Simulation summary

1. Ba3MgNb2O9(01-11) [P-3m1] covered by SrZrO3(100) [Pm-3m]: r²SCAN+rVV10 ideal work of separation (W_sep) 2.86 J/m^2, shortest interfacial contact distance 1.97 angstrom, interfacial dipole -1.76 eV
2. PdCu–AlGaN2(0001) interface: r²SCAN with HSE06 band edges (remark: this method failed its lab check) Schottky barrier height for electrons 1.77 eV, Schottky barrier height for holes 2.41 eV